DD-r²SCAN gives an As–O defect pair (As_Si–O_i) in α-quartz SiO2 in P3221, No. 154 (lowest formation energy configuration for each q) (remark: not checked against measurements) a relaxation volume in charge state 0 of 14.4 Å^3.
DFT (r2SCAN) gives an O vacancy with 2 of its neighboring O swapped for 2 N, near the a-SiO2/a-InGaZnO4 interface (z = 0.8 Å into amorphous InGaZnO4, with z = 0 at interface 1) (remark: one site in one model; shallow levels aren't counted; includes a wider rearrangement of the stack) an equilibrium trap charge state with E_F at E_v of a-InGaZnO4 of 4 e and a charge state of lowest formation energy at the conduction band minimum of amorphous InGaZnO4 of 0.00 e.
ωB97M-V//ωB97X-D3(BJ) gives the gas-phase dissociative ionization e⁻ + InMe3(C2H4) → InMe2(C2H4) + CH3⁺ + 2 e⁻ (remark: not checked against measurements) an E_th (thermochemical, 0 K) of 12.47 eV.
LAK + Landauer transport predicts that the Σ51 (551)[1-10] symmetric tilt grain boundary in bcc W (remark: the same calculation in r2SCAN missed its lab check) has an area-normalized resistance of 1.52 fΩ m², an average electron reflection coefficient of 51.8 % and a Landauer G/A of 0.3396 ×10¹⁵ S/m².
DFT (PBEsol) gives randomly located silicon vacancy defects (V_Si) in ZrSi2 in Cmcm, No. 63 (defect-to-lattice-site ratio 11.8:100, corresponding to 18% of the silicon positions) a d_min(Zr–Zr) of 3.15 angstrom, a closest Zr···Si contact of 2.60 angstrom and a d_min(Si–Si) of 2.33 angstrom.
DFT (r2SCAN) predicts that a Ru-for-Hf substitution (Ru_Hf) in monoclinic HfO2 in P21/c, No. 14 (total magnetic moment 3 μB for q = +1 and 2 μB for q = 0) (remark: such energies were too low in their lab check) has a photon energy of vertical emission on electron capture at charge +1, if radiative of 2.48 eV and a vertical excitation energy from the defect level to the CBM, initial charge state 0 of 3.91 eV.
DFT (r2SCAN) predicts that an O atom (bonded to 1 In and 3 Zn; 3.36 Å from the defect) at an O vacancy (charge 0; the missing O was bonded to 2 In, 1 Ga and 1 Zn; nearest metals Ga at 1.6 Å, In at 1.8 Å, Zn at 2.3 Å, In at 2.7 Å and In at 3.5 Å) in amorphous In-Ga-Zn oxide (In:Ga:Zn = 5:1:6) (remark: not checked against measurements; a learned potential made the glass; with the core hole its sign may differ) has an initial-state ΔBE(O 1s) vs. the O mean in the defect-free film of -0.44 eV and an O 1s binding energy shift without final-state effects, relative to the same atom in the absence of the defect of 0.19 eV.
DFT (r2SCAN) predicts that a C interstitial (C_i) in Al3Sc in Pm-3m, No. 221 (ground-state configuration, C adjacent to 4 Al and 2 Sc) (remark: rough, from a coarse k-mesh) has a relaxation volume of 8.1 Å^3.
r²SCAN ΔSCF gives an In atom (neighbours O at 2.10, 2.20, 2.23, 2.24 and 2.25 Å; H at 1.96 Å; nearest metal Zn at 3.08 Å; 1.96 Å from the defect) at an O vacancy holding one H (charge -1; as H on metal; the missing O was bonded to 3 In; nearest metals In at 1.5 Å, In at 2.2 Å, Ga at 2.5 Å, In at 2.7 Å and In at 3.5 Å) in amorphous 3:1:2 indium-gallium-zinc oxide (remark: not checked against measurements; a learned potential made the glass; it may ionize in a larger cell; metals trap two of the electrons, and in HSE06 such forms are almost never as stable as charge +1; includes a lasting rearrangement of the glass; without the cell's charged background, about 0.2 eV higher per unit of positive charge) a ΔE_B(In 3d) with respect to the pristine-film In average of -0.08 eV.
PBE0-D3(BJ) on r²SCAN+rVV10 geometries gives the reaction Hf-O + HCl → Hf-Cl + H-O of one molecule with one Hf-O bond in amorphous HfSiO4 network (one representative scissile bond (2.16 Å), attacked Hf centre bound to 7 O, leaving-group O bound to 1 Si and 2 Hf at 91° and 137° to the scissile bond) (remark: the same calculation in r2SCAN+rVV10 missed its lab check on reaction energies; a learned potential made the glass; the search is unsure in glasses with a metal; the attacked bond doesn't fully break) a reaction energy ΔE referenced to the isolated molecule and the bare glass, negative if favorable of 0.39 eV.
rev-vdW-DF2 gives SiH3 adsorbed on Mo(110) already carrying 1.7 (CH3)3CN adsorbates per square nanometre (supercell area of 1.75 nm²) (remark: this method missed its lab check on clean surfaces; an adsorbed state may be short-lived) a reaction energy of formation from gaseous SiH4 and gaseous H2 of -2.20 eV.
LAK on r²SCAN geometries predicts that Te-doped InP (F-43m, 3.1×10²⁰ cm⁻³, 1.56% of P sites substituted) (ordered neutral dopants, r2SCAN+rVV10 lattice parameters of the pristine host, spin-orbit coupling neglected) (remark: not checked against measurements) has an rms electron–impurity matrix element times supercell volume at momentum transfer 0.93 Å⁻¹, 0.88 eV from the band edge of 47 eV Å³.
rev-vdW-DF2 gives Cp adsorbed on Al/Ni-terminated NiAl(110) precovered with 12.8 Al per nm² (supercell area of 0.94 nm²) a shortest C-Al distance (adsorbate C, surface Al) of 2.29 angstrom and a r(C–C) within the adsorbate of 1.42 angstrom.
RPBE on rescaled r²SCAN geometries predicts that a free-standing 0.66 nm thick (111) film of Rh in Fm-3m (3 atomic layers, with 8 H atoms/nm² adsorbed in an ordered layer on the top face, 300 K, current along [1-21]) (remark: not checked against measurements; functionals differ widely on its moments) has a ballistic conductance divided by width (G_b/W) of 15.2 G₀/nm, a Sharvin conductance per unit area of 1.77 ×10¹⁵ S/m², a ballistic G/A as a fraction of the bulk value of 0.783, a relative conductivity σ/σ_bulk (constant-τ approximation, same τ for both) of 0.502 and a ballistic conductance relative to the clean film along the same crystal direction of 0.893.
HISS gives an O vacancy with added S near the interface of SiO2 on Si3N4 (z = 0.2 Å into amorphous Si3N4, with z = 0 at interface 1) (remark: one site in one model; the defect moves or rebonds away from this site; not checked against measurements) an energy released on binding a free S atom, with the Fermi level at the valence-band maximum of amorphous Si3N4 of 3.85 eV.
optB88-vdW//rev-vdW-DF2 predicts that the surface reaction NH3(ads) + F(ads) → NH2(ads) + HF(ads) on Cu(111) (remark: the same calculation in rev-vdW-DF2 missed its lab check; the top lies below the separated reactants or products) has a barrier height from the separately adsorbed reactants of 0.74 eV.
harmonic transition-state theory on optB88-vdW//rev-vdW-DF2 gives CH3C(C)CH2* dissociation to CH3C(C)CH* + H* at the (0001) surface of ruthenium (remark: the same calculation in rev-vdW-DF2 missed its lab check on barriers) a base-10 logarithm of the forward reaction rate constant in s⁻¹ at 200 °C of 10.1, a base-10 logarithm of the forward reaction rate constant in s⁻¹ at 300 °C of 10.7, a base-10 logarithm of the forward reaction rate constant in s⁻¹ at 400 °C of 11.1 and a log10 of the backward rate constant in site⁻¹ s⁻¹ at 300 °C and unit coverages of 7.9.
LAK with a full core hole on r²SCAN geometries gives a random O atom in amorphous form of InGaZnO4 (without defects) (remark: such values missed their lab check; a learned potential made the glass) a photon energy at which the O K-edge absorption cross-section rises to 0.25 Mb (mean of 64 sites, 1 eV broadening, calibrated on the experimental ZnO peak) of 532.11 eV, a minimum O K-edge absorption onset over 64 sites (cross-section threshold 0.25 Mb, 1 eV broadening, calibrated to the measured ZnO peak) of 531.11 eV, an oxygen K-edge X-ray absorption threshold, highest of 64 sites, taken where the cross section reaches 0.25 Mb with 1 eV broadening and calibration against the measured peak of ZnO of 533.11 eV, a 1σ(E_onset) for O K-edge absorption over 64 sites of 0.46 eV, a site-averaged oxygen K-edge X-ray absorption onset for the 5 atoms bound to 2 gallium and 1 zinc (taken at 0.25 Mb after 1 eV broadening and calibration to the experimental peak of ZnO) of 532.72 eV and a mean O K-edge absorption onset over the 6 sites bonded to 2 In, 1 Ga and 1 Zn (cross-section threshold 0.25 Mb, 1 eV broadening, calibrated to the measured ZnO peak) of 532.00 eV.
ωB97M-V/SMD//B3LYP-D4 gives the aqueous-phase reaction of H3PO4, aided by H3O⁺, with the silicon nitride model compound Si(NHSiH3)2(OH)-NHSiH3 to break the Si–N bond (1 M pre-complexed etchant, +3 explicit H2O, associative route) (remark: this method missed its lab check) a reactant complex (RC) electronic energy relative to infinitely separated reactants of -60.2 kJ/mol, a relative electronic energy of TS1 (Si–O bond forming, separated reactants = 0) of -37.2 kJ/mol, an electronic energy of the first intermediate (adduct) relative to the separated reactants of -74.2 kJ/mol, an electronic energy of the adduct intermediate IM2 with respect to the separated reactants of -85.6 kJ/mol, an E_el(TS2, H transfer) − E_el(separated reactants) of -67.4 kJ/mol and an electronic energy of adduct INT3 minus the sum of the electronic energies of the isolated reactants of -94.7 kJ/mol.
RPBE + transition-state theory with a kT/h prefactor gives host Zn-O bond close to the interface of an amorphous HfO2 film on amorphous InGaZnO4 (0.4 Å into the amorphous HfO2 from interface 1, total charge 0, reaction: Zn-O + H2O → Zn-OH + H-O) (remark: one path at one site in one model; not checked against measurements) a log10 of the ZPE-corrected forward rate constant in s⁻¹ at 125 °C of 0.1, a log10 of the ZPE-corrected forward rate constant in s⁻¹ at 400 °C of 5.6, a log10 of the backward rate constant in s⁻¹, including ZPE correction, at 125 °C of -0.6 and a log10 of the backward rate constant in s⁻¹, including ZPE correction, at 400 °C of 5.2.
PBEsol on rescaled r²SCAN geometries predicts that a freestanding 0.47-nm-diameter nanowire oriented along the [110] direction of NiSi2 in Fm-3m, No. 225 (5-atom Ni2Si3 repeat unit, axial transport at 300 K) (remark: not checked against measurements; its moments gain little, and may vanish with more k-points) has a ballistic conductance of 3.00 G₀, a Sharvin conductance per unit area of 1.36 ×10¹⁵ S/m², a ballistic G/A as a fraction of the bulk value of 2.32, a relative conductivity σ/σ_bulk (constant-τ approximation, same τ for both) of 1.63 and a majority-spin fraction of the ballistic conductance of 36 %.
r²SCAN ΔSCF predicts that a metal with a share of the trapped electrons at interstitial H (charge -1; with two electrons trapped on metals) in amorphous oxide of In and Ga in the atomic ratio 3:1 (remark: not checked against measurements; a learned potential made the glass; without the cell's charged background, about 0.2 eV higher per unit of positive charge; most sites may ionize in a larger cell; some sites aren't minima in HSE06; some sites include a lasting rearrangement of the glass; most sites are probably less stable than at charge +1) has an In 3d XPS binding-energy shift from the element's average in the defect-free film (mean over 25 In-occupied sites) of -0.47 eV, a lowest In 3d chemical shift from the mean indium binding energy in the defect-free film (25 sites where the atom is indium) of -0.92 eV, a ΔBE(In 3d) relative to the In mean in the defect-free film (max of 25 In sites) of -0.04 eV, an average In 3d binding energy shift of the 5 In atoms coordinated by 3 O, with respect to the In average in the defect-free film of -0.45 eV, an average In 3d binding energy shift of the 13 In atoms coordinated by 4 O, with respect to the In average in the defect-free film of -0.42 eV and an average In 3d binding energy shift of the 7 In atoms coordinated by 5 O, with respect to the In average in the defect-free film of -0.58 eV.
HSE06-D3(BJ) on r²SCAN+rVV10 geometries predicts that a bilayer of PtSSe (S-Pt-Se from the bottom) on H-MoTe2 in AbA BaC stacking (bottom-up stacking notation, uppercase anions, strained into a commensurate 1×1 cell) (remark: not checked against measurements) has an electrostatic potential difference (vacuum above minus vacuum below) of 554.0 mV.
optB88-vdW//rev-vdW-DF2 predicts that rock-salt VC in Fm-3m (remark: not checked against measurements) has a ΔG_f(200 °C), harmonic approximation of -0.510 eV/atom, a ΔG_f(300 °C), harmonic approximation of -0.507 eV/atom and a ΔG_f(400 °C), harmonic approximation of -0.505 eV/atom.
ωB97M-V//ωB97X-D3(BJ) gives the gas-phase dissociation Pd(allyl)(OH)⁺ → Pd(allyl) + OH⁺ (remark: not checked against measurements; unsure, as CCSD(T) disagrees) an energy of dissociation at 0 K of 7.97 eV.
rev-vdW-DF2 gives solid Ti2(C6H18N4Si)2(NMe2)4 (C6H18N4Si has SMILES CN(C)[Si]([N-2])(N(C)C)N(C)C) (molecular crystal, space group P-1, Z = 1 in the primitive cell) (remark: this method missed its lab check on differences between like compounds; melting and decomposition are ignored; this method overstates metal-organics' vapor pressures, on average over tenfold; this functional's sublimation energies depend on the pseudopotentials) a log10 of the vapor pressure in Pa at 25 °C of -8.3, a log10 of the vapor pressure in Pa at 150 °C of 0.0, a log10 of the vapor pressure in Pa at 200 °C of 2.1, a log10 of the vapor pressure in Pa at 250 °C of 3.8 and a sublimation temperature T_sub at a vapour pressure of 1 mmHg of 473 K.
r²SCAN+rVV10 predicts that polar orthorhombic (Pca21) ZrO2 with Y on 12.5% of the cation sites, Ge on 6.25% of the cation sites and compensating vacancies on 3.12% of the O sites (stress-free, one quasi-random Zr26Y4Ge2O62 cell) (remark: the polar phase is strongly distorted) has a mean static dielectric constant at fixed strain of 32.0, a clamped static relative permittivity along a (long axis) of 21.4, a strain-clamped static dielectric constant ε_bb of 27.1 and a static dielectric constant along the polar c axis at fixed strain of 47.5.
RPBE//r²SCAN+rVV10 gives the etch step (*Si)2(*SiF)CF + HF(g) → (*Si)(*SiF)CHF + *SiF (HF breaking the C-Si back bond; C in place of the reacting Si atom) on F/Si(100)-(2×1) with F-Si-Si-F dimers (cell area 1.18 nm²) (remark: not checked against measurements) an adsorption energy ΔE_ads of the unreacted species (more negative = more strongly bound) of 0.01 eV and an energy of the product state with respect to the non-interacting reactants of -0.32 eV.
harmonic transition-state theory on r²SCAN+rVV10//rev-vdW-DF2 gives SiBr2Cl_ads → SiBr2_ads + Cl_ads on silicon-terminated tetragonal MoSi2(112) (remark: the same calculation in rev-vdW-DF2 missed its lab check on barriers; the saddle has no imaginary mode on a rigid slab) a base-10 logarithm of the forward reaction rate constant in s⁻¹ at 200 °C of 9.6, a base-10 logarithm of the forward reaction rate constant in s⁻¹ at 300 °C of 10.1, a base-10 logarithm of the forward reaction rate constant in s⁻¹ at 400 °C of 10.5 and a log10 of the backward rate constant in site⁻¹ s⁻¹ at 300 °C and unit coverages of 6.3.
HSE06 on r²SCAN+rVV10 geometries predicts that a freestanding anatase (I41/amd) TiO2 (112) slab with 6 cation layers (surface loading of 4 H2O for every 29 Å² of each face) (remark: not checked against measurements; some molecules are loosely bound and turn easily; sensitive to the arrangement of H) has an abs. face-to-face vacuum-level offset of 0.00 eV and a shift in bulk-based ionization potential from the bare-slab value (averaged over both surfaces) of -0.88 eV.
LAK on r²SCAN geometries gives an O atom (bonded to 1 In and 2 Ga at 1.87 to 2.09 Å) in amorphous In-Ga-Zn oxide (In:Ga:Zn = 1:1:2) (defect-free, quenched sample 3) (remark: such values missed their lab check; a learned potential made the glass) a C_Q(¹⁷O) of 3.49 MHz.
rev-vdW-DF2 predicts that an ordered monolayer of the phosphonic acid C12H27O3P (R-PO(OH)2 → RPO3H* + H*, R = dodecyl, H* on a surface anion) on bare monoclinic WO3(001) (1.84 molecules per nm², 1 per cell) (remark: not checked against measurements; protons moved, so the layer isn't quite the equation's product) has a reaction energy per molecule relative to the uncoated surface and gas-phase molecules (negative = favorable) of -2.83 eV and a grafting energy per unit area from the vapour onto the ungrafted surface (negative = favourable) of -5.2 eV/nm².